Simulation summary

| formula | symmetry | functional | calculated band gap Eg [eV] |
|---|---|---|---|
| ZrIr2SSe5 | Cm | HSE | 0.00 |
| Mg1 Sc4 Sn4 Zn3 | Imm2 | HSE | 0.00 |